Computed values

BiAlF6 (R-3), neutral Kr interstitial, 32-atom cell / r²SCAN / computed widest gap near the Fermi level 5.712 eV / computed gap between filled and empty levels 5.712 eV
Ag₄CuIn (P4/mmm, no. 123), gold substituting for silver (13-fold site), 1 out of 16 / r2SCAN+SOC / density of states within about 0.4 eV of the Fermi level 0.287 states/eV per atom